| Formula | Symmetry | Case | Theory | Ionization energy [eV] |
|---|---|---|---|---|
| ordered InP₀.₈As₀.₂ | R3m | (112̄0) facet, 4.2 Å film | PBE | 5.35 |